| crystal | symmetry | functional | remark | formation energy from the elements [eV per atom] |
|---|---|---|---|---|
| NbLiS2 | P-6m2, No. 187 | GGA-PBE | doubtful: it includes the strain energy of another functional's geometry | -1.13 |